We ran DFT-r2SCAN on V_Si near the interface of HfO2/SiO2 on Si(110) (Si region, 4.4 Å from its upper (110) boundary with SiO2 (interface no. 1), 4 Si in the site's first coordination shell) (remark: one site in one model; shallow levels aren't counted; a nearby site is lower; a lower state of another sort isn't counted) and found that its stable charge state q for E_F = E_V (Si) is 0.00 e and its q at E_F = E_CBM of Si is -2 e.

We ran TASK on a Si dangling bond (backed by two N and one O) with added O near the interface of Si4O5N2 on Si(001) (4.1 Å deep in a-Si4O5N2, measured from interface 1) (remark: one site in one model; shallow levels aren't counted; a lower structure may be missing; the passivant also bonds to other atoms; its rebonding leaves an atom further out short of a bond) and found that its stable charge state q for E_F = E_V (Si) is 0.00 e and its q at E_F = E_CBM of Si is -1 e.

When interstitial O near the interface of SiO2 on Si(001) subjected to 1.5% biaxial tensile strain (in a-SiO2, 5.1 Å from interface 2, nearest neighbours 1 O + 1 Si (q = 0) and 2 Si (q = -2)) is calculated with HISS (remark: one site in one model; shallow levels aren't counted; the defect moves or rebonds away from this site; its depth differs with its charge), the stable charge state q for E_F = E_V (Si) is 0.00 e and the q at E_F = E_CBM of Si is -1 e.

We ran DFT-HSE06 on interstitial H in the HfO2/Si(001) interface region (0.8 Å into the amorphous HfO2 from interface 2, the lower (001) face of Si against HfO2, bonded to 1 O at charge +1, bonded to 2 Hf at charge -1) (remark: one site in one model; shallow levels aren't counted; its depth differs with its charge) and found that its stable charge state q for E_F = E_V (Si) is 1 e and its q at E_F = E_CBM of Si is -1 e.

We ran DFT-HSE06 on an N DB with two Si back bonds near the Si3N4/(001) Si interface (z = 0.6 Å into Si, with z = 0 at interface 1) (remark: one site in one model; shallow levels aren't counted) and found that its stable charge state q for E_F = E_V (Si) is 0.00 e and its q at E_F = E_CBM of Si is -1 e.

When interstitial H near the interface of Si2N2O on Si(001) (1.3 Å into the Si from interface 2, bonded to 2 Si at charge +1, bonded to 1 Si at charge -1) is calculated with DFT-r2SCAN (remark: one site in one model; shallow levels aren't counted), the stable charge state q for E_F = E_V (Si) is 1 e and the q at E_F = E_CBM of Si is -1 e.